Simulation summary

* orthorhombic MnFe₂Co [Pmmm, orthorhombic]: MS2 net magnetization 2.00 μ_B/atom
* trigonal MoAlN₂ [P3m1, trigonal]: DFT-PBEsol density 5.646 g/cm^3, mean NN distance 1.909 Å, cell length a 2.995 Å, lattice constant c 5.715 Å, average bond length from Mo to its 4 closest atoms 2.058 Å